otherwise H-terminated Si(110), band of the Si-H stretch of SiH bonded to three Si (2 modes per cell) at the reacting site after the step Cl* + H* → HCl(g) (at two bonded surface atoms (Si-Cl and Si-H)), 1.3 nm² surface cell by r²SCAN+rVV10 (remark: the product may have lower forms) -> avg. bond length (stretching bonds) 1.496 Å, axial component of the bond's Cartesian interatomic force constant 15.7 eV/Å²
β-phase Si3N4 (0001) surface with areal densities of 6.0 NH2/nm² and 6.0 NH/nm², band of the C-H stretch of CH3 bonded to N (mixed with the symmetric C-H stretch of CH3 bonded to N; the 3rd highest in wavenumber of 3 such; 2 modes per cell) at the reacting site after the step N-H* + Hf(NMe2)4 → N-Hf(NMe2)3* + HNMe2, 1.5 nm² surface cell by rev-vdW-DF2 (remark: the product may have lower forms) -> avg. bond length (stretching bonds) 1.116 Å
α-cristobalite SiO2(101) with 4.9 single silanols per nm², band of the N-C stretch of CH3 bonded to N (mixed with the skeletal bend at Hf bonded to three N and two O; N-C stretch of CH2 bonded to C and N; one mode per cell) at the reacting site after the step O-H* + Hf(NEtMe)4 → O-Hf(NEtMe)3* + HNEtMe, 1.6 nm² cell by rev-vdW-DF2 (remark: the product may have lower forms) -> avg. bond length (stretching bonds) 1.455 Å
hydroxylated (0001) surface of α-Al2O3 at a bridging OH coverage of 15.3 nm⁻², band of the O-H stretch of weakly hydrogen-bonded OH bonded to two Al (2 modes per cell) at the reacting site after the step O-H* + O-MoF5* → (O)2MoF4* + HF (earlier: MoF6 binds at O-H and loses F as HF), 1.4 nm² surface cell by PBEsol (remark: the product may have lower forms) -> avg. bond length (stretching bonds) 0.973 Å